- a-Ga-Zn-O (cation ratio Ga:Zn = 5:1), Ga atom (bonded to 5 O; to 6 O without the defect; 2.43 Å from the defect) at an O vacancy with two H 2.7 and 4.2 Å away (charge +2; as one H on metal and a hydroxyl; the missing O was bonded to 3 Ga; the metals nearest to the vacant site are Ga at 2.0 Å, Ga at 2.1 Å, Ga at 2.4 Å, Ga at 2.8 Å and Ga at 3.4 Å): HSE06 on r²SCAN geometries (remark: such values missed their lab check; a learned potential made the glass) ⁷¹Ga quadrupole coupling constant (C_Q) 10.0 MHz